Simulation summary

With r2SCAN meta-GGA, we obtain for Ba₃O₄ in Cmcm an elastic shear modulus of 34 GPa and an elastic modulus of 86 GPa. Calculations on Zr3Sn2N2 in R-3m with r2SCAN meta-GGA yield an elastic shear modulus of 87 GPa and an elastic modulus of 216 GPa. Calculations on Cu₆Ni₈Fe in P3̄m1 with r2SCAN meta-GGA yield an elastic shear modulus of 80 GPa and an elastic modulus of 210 GPa. With r2SCAN meta-GGA, we obtain for Ga₂ZrGe in Cmcm an elastic shear modulus of 77 GPa and an elastic modulus of 187 GPa. With r2SCAN meta-GGA, we obtain for Al₆In₂MgAs₈Te in Cmc2₁ an elastic shear modulus of 35 GPa and an elastic modulus of 88 GPa. Calculations on Ti₂YLaS₆ in P2₁/m with r2SCAN meta-GGA yield an elastic shear modulus of 39 GPa and an elastic modulus of 101 GPa. Calculations on Ti₃Si₂ in P6₃/mmc with r2SCAN meta-GGA yield an elastic shear modulus of 103 GPa and an elastic modulus of 252 GPa. With r2SCAN meta-GGA, we obtain for Ni₇Si in P4/mmm an elastic shear modulus of 106 GPa and an elastic modulus of 276 GPa. With r2SCAN meta-GGA, we obtain for KSc2Hf3B8O2 in P-6m2 an elastic shear modulus of 146 GPa and an elastic modulus of 349 GPa. Calculations on Nb₄N₅ in I4̄m2 with r2SCAN meta-GGA yield an elastic shear modulus of 200 GPa and an elastic modulus of 497 GPa. With r2SCAN meta-GGA, we obtain for Sn₁₂GdSr₂KO₁₆ in P3 an elastic shear modulus of 19 GPa and an elastic modulus of 48 GPa. With r2SCAN meta-GGA, we obtain for Ca2Sc5O9 in C2/m an elastic shear modulus of 91 GPa and an elastic modulus of 232 GPa. Calculations on NdCsTeSe in R3m with r2SCAN meta-GGA yield an elastic shear modulus of 18 GPa and an elastic modulus of 46 GPa. Calculations on RuCaSb in P4/nmm with r2SCAN meta-GGA yield an elastic shear modulus of 40 GPa and an elastic modulus of 102 GPa. With r2SCAN meta-GGA, we obtain for Co₃FeCrV in P3m1 an elastic shear modulus of 118 GPa and an elastic modulus of 293 GPa. With r2SCAN meta-GGA, we obtain for Al₆Co₃ScSi₂ in P6/mmm an elastic shear modulus of 56 GPa and an elastic modulus of 147 GPa.